First-principles data

| crystal | case | theory | remark | activation barrier relative to the adsorbed state [eV] | E$_{TS}$ relative to the separated reactants [eV] |
|---|---|---|---|---|---|
| TiN(111):NH (one NH in each N site of the next layer to grow) | reaction N-H* + Hf(NEtMe)4 → N-Hf(NEtMe)3* + HNEtMe (Hf(NEtMe)4 = tetrakis(ethylmethylamido)hafnium), surface cell area 1.47 nm² | RPBE//r2SCAN+rVV10 | r2SCAN+rVV10 missed its lab check on barriers; from a constrained structure, not a true saddle | 2.15 | 2.97 |